Computed values

gas-phase dissociation ReO2Me → Re(O)Me + O by ωB97M-V//ωB97X-D3(BJ) (remark: not checked against measurements) → bond dissociation energy at 0 K 6.69 eV
two-atom system of uncharged P and Zr in free space, lowest-energy electronic state found by scalar-relativistic r2SCAN → highest occupied orbital energy (1.8 Å apart) -4.30 eV, highest occupied orbital energy (2 Å apart) -4.46 eV